Calculated properties

At the r²SCAN+rVV10 with HSE06 band edges level, the WSi2N4/MoTeSe vdW heterojunction (remark: this method failed a lab check: barrier for holes) shows a band offset VBM(bottom layer) − VBM(top layer) of -0.054 eV. According to r²SCAN+rVV10 with HSE06 band edges, the ZrSe2/Mo0.75W0.25Te2 vdW heterojunction (remark: unreliable, as it has next to no gap; this method failed a lab check: barrier for holes) has a band offset VBM(bottom layer) − VBM(top layer) of 0.844 eV. According to r²SCAN+rVV10 with HSE06 band edges, the WSTe/Mo0.5W0.5Se2 vdW heterojunction (remark: this method failed a lab check: barrier for holes) has a band offset VBM(bottom layer) − VBM(top layer) of -0.743 eV. According to r²SCAN+rVV10 with HSE06 band edges, the PtSSe/WSeS vdW heterojunction (remark: this method failed a lab check: barrier for holes) has a band offset VBM(bottom layer) − VBM(top layer) of 0.119 eV. According to r²SCAN+rVV10 with HSE06 band edges, the BiOBr/Bi2Se3 vdW heterojunction (remark: this method failed a lab check: barrier for holes) has a band offset VBM(bottom layer) − VBM(top layer) of 1.576 eV. At the r²SCAN+rVV10 with HSE06 band edges level, the MoSe2/HfNCl vdW heterojunction (remark: this method failed a lab check: barrier for holes) shows a band offset VBM(bottom layer) − VBM(top layer) of -1.885 eV. According to r²SCAN+rVV10 with HSE06 band edges, MoO3 on HfNBr (remark: unreliable, as it has next to no gap; this method failed a lab check: barrier for holes) has a band offset VBM(bottom layer) − VBM(top layer) of 2.163 eV. According to r²SCAN+rVV10 with HSE06 band edges, Mo0.25W0.75Te2 on WSeS (remark: this method failed a lab check: barrier for holes) has a band offset VBM(bottom layer) − VBM(top layer) of -1.019 eV. According to r²SCAN+rVV10 with HSE06 band edges, the WSeTe/PtTeSe vdW heterojunction (remark: unreliable, as it has next to no gap; this method failed a lab check: barrier for holes) has a band offset VBM(bottom layer) − VBM(top layer) of -0.771 eV. At the r²SCAN+rVV10 with HSE06 band edges level, the PdS2/PtSeTe vdW heterojunction (remark: this method failed a lab check: barrier for holes) shows a band offset VBM(bottom layer) − VBM(top layer) of 1.319 eV. According to r²SCAN+rVV10 with HSE06 band edges, the Bi2Se3/PbI2 vdW heterojunction (remark: this method failed a lab check: barrier for holes) has a band offset VBM(bottom layer) − VBM(top layer) of -0.512 eV. According to r²SCAN+rVV10 with HSE06 band edges, the MoSe2/SnS2 vdW heterojunction (remark: this method failed a lab check: barrier for holes) has a band offset VBM(bottom layer) − VBM(top layer) of -1.725 eV. At the r²SCAN+rVV10 with HSE06 band edges level, the TeO2/BiITe vdW heterojunction (remark: this method failed a lab check: barrier for holes) shows a band offset VBM(bottom layer) − VBM(top layer) of 0.840 eV. According to r²SCAN+rVV10 with HSE06 band edges, the Mo0.5W0.5Te2/InSe vdW heterojunction (remark: this method failed a lab check: barrier for holes) has a band offset VBM(bottom layer) − VBM(top layer) of -1.492 eV. At the r²SCAN+rVV10 with HSE06 band edges level, the PbFI/TiNBr vdW heterojunction (remark: this method failed a lab check: barrier for holes) shows a band offset VBM(bottom layer) − VBM(top layer) of -0.023 eV. According to r²SCAN+rVV10 with HSE06 band edges, the ZrNBr/BiITe vdW heterojunction (remark: this method failed a lab check: barrier for holes) has a band offset VBM(bottom layer) − VBM(top layer) of 1.228 eV. At the r²SCAN+rVV10 with HSE06 band edges level, the PtSSe/PtTeS vdW heterojunction (remark: this method failed a lab check: barrier for holes) shows a band offset VBM(bottom layer) − VBM(top layer) of -0.261 eV. According to r²SCAN+rVV10 with HSE06 band edges, the Mo0.75W0.25S2/MoTe2 vdW heterojunction (remark: this method failed a lab check: barrier for holes) has a band offset VBM(bottom layer) − VBM(top layer) of 1.007 eV. At the r²SCAN+rVV10 with HSE06 band edges level, the MoTe2/WSe2 vdW heterojunction (remark: this method failed a lab check: barrier for holes) shows a band offset VBM(bottom layer) − VBM(top layer) of -0.125 eV. According to r²SCAN+rVV10 with HSE06 band edges, the MoTe2/BiBrTe vdW heterojunction (remark: this method failed a lab check: barrier for holes) has a band offset VBM(bottom layer) − VBM(top layer) of -0.806 eV. At the r²SCAN+rVV10 with HSE06 band edges level, PtSeTe on WSe2 (remark: this method failed a lab check: barrier for holes) shows a band offset VBM(bottom layer) − VBM(top layer) of -0.392 eV. According to r²SCAN+rVV10 with HSE06 band edges, the HfS2/GeSe vdW heterojunction (remark: unreliable, as it has next to no gap; this method failed a lab check: barrier for holes) has a band offset VBM(bottom layer) − VBM(top layer) of 1.648 eV. At the r²SCAN+rVV10 with HSE06 band edges level, the ZrSeS/Mo0.5W0.5Se2 vdW heterojunction (remark: this method failed a lab check: barrier for holes) shows a band offset VBM(bottom layer) − VBM(top layer) of 0.754 eV. At the r²SCAN+rVV10 with HSE06 band edges level, the arsenene/WSi2N4 vdW heterojunction (remark: this method failed a lab check: barrier for holes) shows a band offset VBM(bottom layer) − VBM(top layer) of -0.061 eV.